First-principles data

chalcopyrite MgGeAs2 | r2SCAN | strongest infrared line 293 cm-1 | strongest infrared line's intensity 630 km/mol | total infrared intensity 952 km/mol | highest polar longitudinal frequency 322 cm-1
beta-OsP4 | r2SCAN | strongest infrared line 253 cm-1 | strongest infrared line's intensity 336 km/mol | total infrared intensity 1348 km/mol | highest polar longitudinal frequency 527 cm-1
tetragonal Ca2CuFeO3S (space group P4/nmm, #129) | r2SCAN and PBEsol+U | strongest infrared line 307 cm-1 | strongest infrared line's intensity 1645 km/mol | total infrared intensity 6237 km/mol | highest polar longitudinal frequency 731 cm-1
tetragonal PbF4 (space group I4/mmm, #139) | r2SCAN+rVV10 and r2SCAN | strongest infrared line 477 cm-1 | strongest infrared line's intensity 720 km/mol | total infrared intensity 1230 km/mol | highest polar longitudinal frequency 635 cm-1
rhombohedral BiMgO3 (space group R3, #146) | r2SCAN | strongest infrared line 317 cm-1 | strongest infrared line's intensity 618 km/mol | total infrared intensity 3988 km/mol | highest polar longitudinal frequency 612 cm-1
monoclinic Ag5ScF8 (space group C2, #5) | r2SCAN | strongest infrared line 434 cm-1 | strongest infrared line's intensity 662 km/mol | total infrared intensity 3508 km/mol | highest polar longitudinal frequency 508 cm-1
triclinic Ca2La2MgTi3O12 (space group P1, #1) | r2SCAN | strongest infrared line 115 cm-1 | strongest infrared line's intensity 4561 km/mol | total infrared intensity 28921 km/mol | highest polar longitudinal frequency 774 cm-1
monoclinic MnN4H8Cl2 (space group C2/m, #12) | r2SCAN+rVV10 and HSE06 | strongest infrared line 3458 cm-1 | strongest infrared line's intensity 706 km/mol | total infrared intensity 3719 km/mol | highest polar longitudinal frequency 3471 cm-1
K2BiF5 (space group Pnma) | r2SCAN | strongest infrared line 170 cm-1 | strongest infrared line's intensity 399 km/mol | total infrared intensity 1907 km/mol | highest polar longitudinal frequency 442 cm-1
tetragonal MnO2 (space group P42/m, #84) | r2SCAN+U and HSE06 | strongest infrared line 474 cm-1 | strongest infrared line's intensity 845 km/mol | total infrared intensity 3350 km/mol | highest polar longitudinal frequency 800 cm-1
ZnBeS2 (space group Pmn21) | r2SCAN | strongest infrared line 476 cm-1 | strongest infrared line's intensity 483 km/mol | total infrared intensity 1802 km/mol | highest polar longitudinal frequency 610 cm-1
orthorhombic SrCuScTeSe2 (space group Cmcm, #63) | r2SCAN+rVV10 and r2SCAN | strongest infrared line 150 cm-1 | strongest infrared line's intensity 724 km/mol | total infrared intensity 2005 km/mol | highest polar longitudinal frequency 261 cm-1
monoclinic CdSiAsP (space group Cc, #9) | r2SCAN | strongest infrared line 470 cm-1 | strongest infrared line's intensity 323 km/mol | total infrared intensity 1286 km/mol | highest polar longitudinal frequency 490 cm-1
Ba2Cu2CrF12 (space group P-1) | PBEsol+U | strongest infrared line 598 cm-1 | strongest infrared line's intensity 690 km/mol | total infrared intensity 4656 km/mol | highest polar longitudinal frequency 668 cm-1
orthorhombic BaTeF6 (space group Fdd2, #43) | r2SCAN | strongest infrared line 467 cm-1 | strongest infrared line's intensity 319 km/mol | total infrared intensity 2138 km/mol | highest polar longitudinal frequency 620 cm-1
hexagonal Ga3AlSe4 (space group P63mc, #186) | r2SCAN+rVV10 and r2SCAN | strongest infrared line 303 cm-1 | strongest infrared line's intensity 458 km/mol | total infrared intensity 1328 km/mol | highest polar longitudinal frequency 418 cm-1